crystal	space group	lab value	theory	theoretical band gap [eV]
GeV2S7	P1	-	r²SCAN+rVV10	0.33
B3 beryllium sulfide	-	band gap = 5.5 eV	DFT-HSE06	4.09
Ti3SiO6	Cmcm	-	r²SCAN+U	0.60
RuBaLiF₆	P2₁/c, no. 14	-	DFT-HSE06	2.78